Simulation summary

With r2SCAN, we obtain for the (0001) face of NbNi3 (R-3m, #166) (film 6.4 angstroms in thickness) an average nearest-neighbor distance ⟨dNN⟩ of 2.525 Å, an extent of the slab's atomic coordinates along the surface normal of 4.306 Å and a separation of the closest pair of atoms of 2.519 Å. Calculations on Te_{I} in BaH4O2I2 (C2/c, #15) (1 out of 8) with AM05 (remark: doubtful: it includes the strain energy of another functional's geometry) yield a substitution energy of 2.28 eV. Calculations on C_{N} (site 2 of 8) in HfW3Mo4N8 (Pm, #6) (1 out of 16) with r2SCAN yield a substitution energy of 1.22 eV. Calculations on In2Ga2Al2PN5 (C2, #5) with PET-OMat-S (machine-learned potential) yield a volume per atom of 14.0 Å³/atom.